Computed values

RPBE predicts that a NiPtSi2(011) slab (space group P21/m, no. 11) has a DFT-RPBE adsorption energy E_ads of H of -0.63 eV, a RPBE adsorption energy of CO of -0.50 eV and an E_ads(H) − E_ads(CO) (RPBE) of -0.13 eV.

r²SCAN gives Ni4GeSi3 (space group Pm) an E_f of -0.41 eV/atom.

r²SCAN+rVV10 gives Cu2ZnSiTe4 (space group Pmn21, no. 31) a magnetic moment per atom of 0.00 μ_B/atom.

r²SCAN gives Sc2SbS (space group Pnma, no. 62) a D_calc of 4.58 g/cm3, an energy above the lowest-energy combination of other phases of -9 meV/atom, a cohesive energy per atom of 5.02 eV/atom and a DOS at the Fermi level of 0.36 per eV per atom.

r²SCAN+rVV10 gives a Ra2P2S6(001) slab (space group P-1, no. 2) a surface energy per unit area of 0.27 J m-2.

r²SCAN+U gives MnTi3O8 (space group P2/m) a magnetic moment per atom of 0.00 μ_B/atom.

r²SCAN gives a Zr3CN2(10-10) slab (space group P63/mmc, no. 194) a vacuum work function of 3.13 eV.

HSE gives Yb(OH)Cl (space group P63mc, no. 186) a calculated band gap of 2.37 eV.

r²SCAN+U gives a CuCoAl2O6(11-20) slab (space group R3, no. 146) a surface energy per unit area of 1.83 J m-2.

r²SCAN+rVV10 predicts that TlAs (space group F-43m, no. 216) has a D_calc of 7.68 g/cm3, an energy above the lowest-energy combination of other phases of 109 meV/atom, a cohesive energy per atom of 2.62 eV/atom and a DOS at the Fermi level of 0.02 per eV per atom.

r²SCAN predicts that HgIn15O24 (space group P2/c) (remark: the magnetic order is undecided) has a magnetic moment per atom of 0.03 μ_B/atom.

r²SCAN gives the (11-1) surface of Y2Rh2Si (space group C2/c) a r2SCAN-calculated energy of nondissociative adsorption of CH4 of -0.22 eV.

r²SCAN gives Ba2Pt (space group P-3m1, no. 164) an average volume per atom of 46.1 Å^3/atom.

r²SCAN predicts that W5Os2Ir5 (space group P2/m) has a magnetic moment per atom of 0.00 μ_B/atom.

In the lab, Fe(SO4)(OH) (Pnma) shows an ordered moment of 4.55 μB (for Fe, 4.2 K, neutron powder diffraction). r²SCAN+U+rVV10 gives basic iron sulfate (space group P-1, no. 2) a largest atom-resolved magnetic moment of 4.03 μB, a magnetization of 0.00 T and an energetic preference for ferromagnetism over the lowest-lying alternative ordering of -70.9 meV per magnetic atom.

HSE gives SbAsO4 (space group P21/c, no. 14) an E_f of -1.21 eV/atom.